Simulation summary

GGA-PBEsol predicts that Nb3WO8 (niobium tungsten oxide) (space group Pm-3m) (+0.8% uniaxial strain along [111]) has a DOS near EF (about ±0.4 eV) of 1.041 states/eV per atom, an E_strained − E_unstrained of 0.194 meV/atom and a uniaxial stress (tension positive) of 1.009 GPa.
r²SCAN gives CrAu2Pd intermetallic (space group P4/mmm) a DOS near EF (about ±0.4 eV) of 0.596 states/eV per atom, a spin polarization near the Fermi level of 73.63 % and a largest single-site spin moment (m_max) of 3.892 μ_B.
GGA-PBEsol predicts that CaLa2Pd3 (space group P4/mmm) has a DOS near EF (about ±0.4 eV) of 0.618 states/eV per atom.
vdW-DF3-opt2 gives AgCuTi4Zr2N2 (space group I4/mmm) a DOS near EF (about ±0.4 eV) of 0.803 states/eV per atom.
optB88-vdW predicts that AlIn3P2Sb2 (space group Pm) has a DOS near EF (about ±0.4 eV) of 0.029 states/eV per atom.
r²SCAN+SOC gives Cu3Mg3S4Te2 (space group P3m1) a DOS near EF (about ±0.4 eV) of 0.574 states/eV per atom.
r²SCAN+SOC gives Sn2Ge3Se6 (space group C2) a DOS near EF (about ±0.4 eV) of 0.306 states/eV per atom.
HSE06 gives Cu4SnPbTe6 (copper tin lead telluride) (space group Cm) a DOS near EF (about ±0.4 eV) of 0.138 states/eV per atom.
HSE06 predicts that TiNb5W2Al4 intermetallic (space group I4mm) has a DOS near EF (about ±0.4 eV) of 0.528 states/eV per atom.
GGA-PBEsol predicts that HfTaPd10 intermetallic (space group C2/m) has a DOS near EF (about ±0.4 eV) of 0.532 states/eV per atom, a VRH shear modulus G of 82.41 GPa, a VRH Young's modulus of 218.3 GPa, a highest phonon frequency at q = 0 for the cell used in the calculation of 225.2 1/cm, an E_mix (ref. TaPd5 and HfPd5, both Cmmm) of -1.986 meV/atom and a VRH Poisson's ratio of 0.324.
PBEsol+SOC predicts that PrCu2B2 (praseodymium copper boride) (space group Fmmm) has a DOS near EF (about ±0.4 eV) of 1.474 states/eV per atom, a largest single-site spin moment (m_max) of 1.519 μ_B and a largest magnitude of the atomic orbital moment μL of 1.350 μ_B.
LDA predicts that LaSc2In2Ga intermetallic (space group I4/mmm) has a DOS near EF (about ±0.4 eV) of 0.699 states/eV per atom.
mBEEF predicts that Sn4CGe3 (space group Amm2) has a DOS near EF (about ±0.4 eV) of 0.257 states/eV per atom.
GGA-PBEsol predicts that SrCa2LaNi intermetallic (space group P4/mmm) has a DOS near EF (about ±0.4 eV) of 0.907 states/eV per atom.
HSE06 gives FeRuSi2 (iron ruthenium silicide) (space group P4/mmm) a DOS near EF (about ±0.4 eV) of 0.088 states/eV per atom.
LDA predicts that AgNiO2 (silver nickel oxide) (space group C2/m) has a DOS near EF (about ±0.4 eV) of 0.637 states/eV per atom.